{"formula": "MgV2O6", "sg": "C2/m", "xc": "r2SCAN meta-GGA", "distance to the next valence band [eV]": 0.33}
{"formula": "C13H11ClO3S", "sg": "P-1", "xc": "r²SCAN+rVV10", "distance to the next valence band [eV]": 0.15}
{"formula": "rhombohedral Fr2Hf(BO3)2", "sg": "R-3m, #166", "xc": "r2SCAN meta-GGA", "distance to the next valence band [eV]": 0.36}
{"formula": "monoclinic Tl3PmAc2S6", "sg": "C2/m, #12", "xc": "r²SCAN+rVV10", "distance to the next valence band [eV]": 0.98}